Computed values

| Compound | Symmetry | Method | Mean atomic volume [Å³ per atom] |
|---|---|---|---|
| RuCa₂Tl₂O₆ | C2/m | r2SCAN meta-GGA | 16 |